First-principles data

rev-vdW-DF2 run on O3 adsorbed on a Ru(0001) slab already carrying 3.1 Me-amd per nm², 1.59 nm² cell, Me-amd: N,N'-dimethylacetamidinate (remark: this method missed its lab check on clean surfaces; includes a transfer of charge that depends on the cell, and is probably overstated; an adsorbed state may be short-lived; only a state on top of the layer, and a chemisorbed one may have been missed; it may split as it lands) finished: adsorption energy (negative if bound) = -1.70 eV